First-principles data

Crystal & Space group & Case & Functional & Result \\
\hline
strontium orthogermanate & Fddd, #70 & - & r2SCAN & first-neighbor distance r(Ge–O) 1.77 Å; first-neighbor distance r(Sr–O) 2.48 Å \\
BiRuSe & P21/c & P on Se's site, in the growth that favours it most & r2SCAN with HSE06 band edges & formation energy for E$_{F}$ in the middle of the band gap 0.72 eV \\
SrIrPtSn2 & P4/nmm & (001) surface, ending in Sn over 2 Pt and, on the other side, ending in Sr over Ir & r2SCAN & surface energy averaged over both terminations 1.05 J m⁻²; mean tensile surface stress averaged over in-plane directions 1.5 N/m \\
Li8Bi2PdO10 & C2/m & (010) surface, ending in Li8Bi2PdO10 over Li8Bi2PdO10 & r2SCAN & shift of the outer Li atoms toward the vacuum, relative to the slab midplane -0.07 Å; shift of the outer Bi atoms toward the vacuum, relative to the slab midplane -0.04 Å; shift of the outer Pd atoms toward the vacuum, relative to the slab midplane -0.04 Å \\
(01$\bar{1}$2)-oriented delafossite copper tantalum nitride surface & - & top layer N, then CuTa, from the bulk band edges & HSE06 & electron affinity (EA) 4.05 eV \\
zinc blende ZnS & - & $\mathrm{S_{i}}$ defect & r2SCAN with HSE06 band edges & unpaired-spin count for q = +1 1; unpaired-spin count for q = 0 0.00; unpaired-spin count for q = -2 0.00 \\
Ag$_{3}$AuSSe & I2$_{1}$3, #199 & $\mathrm{V_{Se}}$ defect, Δμ at the growth limit of lowest defect ΔH$_{f}$ & r2SCAN with HSE06 band edges & formation energy for E$_{F}$ in the middle of the band gap 0.94 eV \\
Ge$_{2}$H$_{4}$Ni$_{3}$O$_{9}$ & P31m, #157 & - & r2SCAN+U+rVV10 & energy of exfoliation 42.2 meV Å⁻²; energy cost per atom of exfoliating a layer 59 meV atom⁻¹; interlayer binding energy without relaxation of the isolated layer 51.8 meV Å⁻²; vacuum potential jump across the isolated layer 3.77 eV; net magnetisation M of the isolated layer 6 μB per formula unit \\
sodium zinc phosphate & P2$_{1}$/c, #14 & $\mathrm{V_{Zn}}$ defect, Δμ at the growth limit of lowest defect ΔH$_{f}$ & r2SCAN with HSE06 band edges & formation energy for E$_{F}$ in the middle of the band gap 1.75 eV \\
(201)-oriented Ba$_{2}$Ge$_{2}$OS$_{6}$Zn surface & P$\bar{4}$2$_{1}$m, #113 & top layer S, then S, S and Ge & r2SCAN & calculated band gap at the surface 1.71 eV \\
MgGa2Se4 & R-3m & - & r2SCAN+rVV10 & energy of exfoliation 15.6 meV Å⁻²; energy cost per atom of exfoliating a layer 29 meV atom⁻¹; IE (monolayer) 5.28 eV; electron affinity E$_{EA}$ of the free-standing monolayer 4.23 eV; layer thickness between outermost atomic planes 9.60 Å \\
Ca$_{2}$O$_{4}$Ti & Pnma, #62 & neutral $\mathrm{V_{Ti}}$ defect, titanium chemical potential at its upper limit & r2SCAN & formation enthalpy 14.04 eV \\